PBE+D3(BJ) run on Mo3ZrSe3Te5 (space group Pm, #6), nanosheet, 2 ML (remark: doubtful) finished: work function = 5.19 eV
DFT (PBEsol) run on Ba2CaNBi (space group P4/mmm, #123) (remark: doubtful) finished: arithmetic mean of the Voigt and Reuss shear moduli = 31.94 GPa, VRH Young's modulus = 77.12 GPa, Poisson's ratio (Hill) = 0.207, polycrystalline longitudinal sound velocity = 3.826 km s⁻¹, transverse elastic wave velocity in the polycrystal = 2.325 km s⁻¹, θ_D^el = 245.5 K